GGA-PBEsol predicts that a vacancy next to substitutional indium in fcc Ir (at the energy minimum of the migration path) (remark: this method missed its lab check) has a lowest eigenvalue of the elastic dipole tensor (positive for lattice expansion) of -4.7 eV, a middle principal value of the elastic dipole tensor P_ij (positive = expands the crystal) of -0.7 eV and a P_1 (elastic dipole principal values ordered P_1 ≥ P_2 ≥ P_3, positive for dilatation of the crystal) of 1.3 eV.

scalar-relativistic r2SCAN predicts that an isolated system of one neutral yttrium atom and one neutral mercury atom (lowest state found, positive when the dipole vector (− to +) points toward Hg) has a dipole moment at a separation of 0.35 Å of -1.39 D, a dipole moment at a separation of 0.4 Å of -4.31 D, a dipole moment at a separation of 0.45 Å of -1.61 D, a dipole moment at a separation of 0.5 Å of -1.88 D, a dipole moment at a separation of 0.6 Å of -2.50 D and a dipole moment at a separation of 0.7 Å of -5.91 D.

r2SCAN+rVV10 gives the band of the symmetric Ge-H stretch of GeH3 bonded to Ge (one mode per cell) at the reacting site after the step GeH4(g) + Cl* → GeH3* + HCl(g) (at a surface Ge atom next to Si) on Cl-capped (001) face of silicon with 2×1 periodicity (supercell cross-section 2.4 nm²) (remark: not checked against measurements; this method's intensities are noisy on Si and Ge, and weak ones by twofold or more; the product may have lower forms) an IR intensity per cell from the dynamic dipole normal to the surface of 16 km/mol.

r2SCAN with HSE06 band edges gives a carbon-for-yttrium substitution in Al5Y3O12 garnet (remark: this method missed its lab check on levels) a zero-phonon line energy E_ZPL for capture of a hole by the defect with charge 0 of 3.35 eV, a lattice reorganization energy λ (h⁺ capture, initial q = 0) of 2.13 eV, an average phonon energy for hole capture in charge state 0 of 80 meV, a Huang–Rhys factor (lower bound) for hole capture in the 0 charge state of 26.7, a classical hole capture barrier (q = 0) of 0.17 eV and a FWHM at room temperature of the luminescence from hole capture by a centre of charge 0 of 1.02 eV.